crystal & symmetry & case & functional & remark & result \\
\hline
Rh$_{2}$PtNi & P4/mmm, No. 123 & iridium incorporated on the platinum sublattice, 1 out of 8 & MACE-MPA-0 (machine-learned potential) & - & substitutional energy 0.12 eV \\
DyFe4Cu3O12 & Im-3 & Re substituting for Fe, 1 in 8 & PBEsol & - & substitutional energy -0.47 eV \\
Bi$_{3}$AsSe$_{3}$ & P2$_{1}$/m, No. 11 & - & HISS & - & calculated largest E$_{g}$ near the Fermi energy 0.898 eV; calculated gap between the highest occupied and lowest unoccupied levels 0.898 eV \\
IrB$_{2}$ (iridium diboride) & Pmmn, No. 59 & - & HSE06 & - & density of states within about 0.2 eV of the Fermi energy 0.216 states/eV per atom \\
RhTeBr & C2/m, No. 12 & - & PBEsol+DMFT & - & largest persistent d-electron local moment in the paramagnet 0.000 Bohr magnetons; largest instantaneous d-shell moment m$_{inst}$ 1.136 Bohr magnetons \\
Mo2VO6 & P42/mnm & (001) surface, 8.3 Å film & BEEF-vdW & - & calculated electronic band gap 0.00 eV \\
ordered Hf$_{0.75}$Ti$_{0.25}$O$_{2}$ & Pm, No. 6 & lanthanum incorporated on the hafnium sublattice (site 3 of 3), 1 out of 12 & PBE0 & - & calculated gap between the highest occupied and lowest unoccupied levels 2.802 eV; net magnetic moment of the simulation cell (spin only) 1 Bohr magnetons; maximum spin magnetic moment on a single atom 0.559 Bohr magnetons \\
NiAs-type SnCu & P6$_{3}$/mmc, No. 194 & palladium incorporated on the tin sublattice, x_Pd = 12.5% & r²SCAN-L & - & density of states within about 0.4 eV of the Fermi energy 0.368 states/eV per atom \\
La10Ag8ZnCu & I4/mmm & - & r²SCAN & - & enthalpy of formation -0.25 eV per atom \\
CsKNa2Te2 & P-3m1 & (10-10) surface, 4.6 Å film & HSE06 & - & ionization potential 3.48 eV \\
WAl$_{3}$ & Pmm2, No. 25 & neutral tungsten-on-aluminum antisite defect (site 1 of 3), Al-rich limit, 32-atom supercell & PET-OMat-S (machine-learned potential) & - & defect formation energy 1.39 eV \\
Ca2PdCuAl4 & Amm2 & neutral Pd vacancy, 32-atom cell, from the pure elements & r²SCAN+D3(BJ)-ATM & - & defect formation energy 2.87 eV \\
Hf$_{2}$TiVO$_{8}$ & Imm2, No. 44 & - & r²SCAN & - & maximum spin magnetic moment on a single atom 0.985 Bohr magnetons \\
AsP$_{3}$ & Cm, No. 8 & antimony incorporated on the arsenic sublattice, 1 out of 12 & r²SCAN+rVV10+SOC & - & substitutional energy 0.34 eV \\
(010)-oriented Sc$_{3}$P surface & Pnma, No. 62 & 4.1 Å thin film & LDA & doubtful: it includes the strain energy of another functional's geometry & surface energy γ 1.74 J m-2 \\
MnGa$_{4}$ & R-3m, No. 166 & tantalum incorporated on the manganese sublattice, 1 out of 6 & HSE06 & - & density of states within about 0.4 eV of the Fermi energy 0.179 states/eV per atom; spin polarisation in the vicinity of the Fermi level 4.44 %; net magnetic moment of the simulation cell (spin only) 1.133 Bohr magnetons; maximum spin magnetic moment on a single atom 2.686 Bohr magnetons \\
(001)-oriented Ti$_{4}$VN$_{4}$ surface & I4/m, No. 87 & 6.3 Å thin film & PBEsol & - & magnetization M 0.08 μB per atom \\
B$_{4}$PAsSb$_{2}$ & Pmm2, No. 25 & nitrogen incorporated on the arsenic sublattice, 1 out of 8 & r²SCAN+D3(BJ)+SOC & doubtful: it includes the strain energy of another functional's geometry & substitutional energy 2.03 eV \\
ScTiCu$_{4}$GaAl & P4/mmm, No. 123 & zinc incorporated on the copper sublattice, 1 out of 16 & r²SCAN & - & density of states within about 0.4 eV of the Fermi energy 0.296 states/eV per atom \\
YbOs$_{2}$ & P6$_{3}$/mmc, No. 194 & neutral missing osmium atom (12-fold site), Yb-rich limit, 36-atom supercell & HSE06 & doubtful: it includes the strain energy of another functional's geometry & defect formation energy 1.85 eV \\
CaPdGe & P2$_{1}$/c, No. 14 & - & PET-MAD-S 1.6 (machine-learned potential) & - & Voigt–Reuss–Hill shear modulus 28.72 GPa; Young's modulus (Voigt–Reuss–Hill average) 75.01 GPa; ν$_{VRH}$ 0.306; polycrystalline longitudinal elastic wave velocity v$_{l}$ 4.168 km/s; transverse wave speed c$_{T}$ in a polycrystalline solid 2.204 km/s; Debye temperature (elastic) 267.9 K \\
ordered MgS$_{0.5}$Se$_{0.5}$ & Pmn2$_{1}$, No. 31 & - & HSEsol & - & V/N 23.9 Å^3/atom \\
(010)-oriented CaAg$_{3}$Ga$_{3}$ surface & P2$_{1}$/m, No. 11 & 8.7 Å thin film & r²SCAN+D4 & - & density of states within about 0.2 eV of the Fermi energy 0.405 states/eV per atom \\
Sc$_{2}$Te$_{3}$ (scandium(III) telluride) & R-3, No. 148 & (11-20) surface, 7.0 Å thin film & r²SCAN & - & conduction band minimum below the vacuum level 4.57 eV \\